At the HSE06 ΔSCF on r2SCAN+rVV10 geometries level, a C atom (in C6H18N3Ti; bonded to 3 H and N; one of 6 alike) of the adsorbed product of the step O-H* + Ti(NMe2)4 → O-Ti(NMe2)3* + HNMe2 on OH-terminated amorphous InGaZnO4 (6.9 OH nm⁻²) (0.86 nm⁻² coverage) (remark: not checked against measurements; one small patch, and a learned potential made the glass; the surface is metastable, as it has a lower form; the product may have lower forms) shows a C 1s core-level shift with respect to C bound to 3 H and N in gaseous Ti(NMe2)4 of -0.62 eV.
At the r2SCAN ΔSCF on r2SCAN+rVV10 geometries level, a C atom (bonded to O and 2 C, and to W of the surface) of intact adsorbed acetone on pristine W(110) (0.88 nm⁻² coverage) (remark: not checked against measurements) shows a core-level C 1s binding-energy shift (relative to C bonded to O and 2 C in gaseous acetone, after adding the adsorbate-free surface's work function) of -3.70 eV, an initial-state part of the C 1s shift (relative to C bonded to O and 2 C in gaseous acetone, after adding the adsorbate-free surface's work function) of 0.14 eV and a final-state (screening) part of the C 1s shift (relative to C bonded to O and 2 C in gaseous acetone, after adding the adsorbate-free surface's work function) of -3.84 eV.